* AmAs (No. 166): DFT (PBEsol) (remark: not the ground state) elastic Debye temperature 223.4 K
* CsSbF4 (No. 5): DFT (r2SCAN) elastic Debye temperature 137.5 K
* W5Ni (No. 65): DFT (PBEsol) elastic Debye temperature 326.4 K
* cubic double perovskite Ba2MgWO6: DFT (PBEsol) elastic Debye temperature 468.7 K
* ZnSiO3 (No. 38), same cell size and shape as ZnGeO3: SOGGA elastic Debye temperature 466.3 K
* InAl3As3Sb (No. 38): SevenNet-l3i5 (machine-learned potential) elastic Debye temperature 269.2 K
* Sc3Hf2TaIr6 (Cmmm): DFT (PBEsol) elastic Debye temperature 296.7 K
* Li2NiBr5 (No. 8): MACE-MPA-0 (machine-learned potential) elastic Debye temperature 144.3 K
* ScPt2Ag (No. 123): DFT (PBEsol) elastic Debye temperature 312.5 K
* Mn3FeCo4 (I4/mmm): MACE-MPA-0 (machine-learned potential) elastic Debye temperature 436.6 K
* Mn2Fe5Al (No. 139): DFT (PBEsol) elastic Debye temperature 491.3 K
* LuSbO3 (No. 160): DFT (PBEsol) elastic Debye temperature 261.2 K
* Ti5Pt (C2/m), on the lattice of V5Pt: DFT (PBEsol) elastic Debye temperature 297.1 K
* Ca2CdO3 (Immm), on the lattice of Ca2MgO3: DFT-LDA elastic Debye temperature 574.1 K
* Y4AsC2Se (No. 10): DFT (r2SCAN) elastic Debye temperature 390.3 K
* Sr2AgSn (P21/m): DFT (PBEsol) elastic Debye temperature 187.1 K
* Sc3In5 (Cmmm): DFT (PBEsol) elastic Debye temperature 286.1 K
* B2Al3AsSb4 (No. 8): PET-OMat-S+D3(BJ) (machine-learned potential) elastic Debye temperature 323.0 K
* ScGaGe (No. 63), same cell size and shape as ScSiGe: hybrid DFT (HSE06) elastic Debye temperature 330.8 K
* MgSbTe2I (No. 12): DFT (PBEsol) elastic Debye temperature 177.1 K
* ScIn3C3 (No. 194): DFT (PBEsol) elastic Debye temperature 444.8 K
* NaHS (No. 11): hybrid DFT (HSE06) elastic Debye temperature 283.4 K
* TaPd2Au (No. 139), same cell size and shape as TaPd2Cu: HISS elastic Debye temperature 349.7 K
* La3Pd4Zn4 (No. 71): DFT (PBEsol) elastic Debye temperature 193.1 K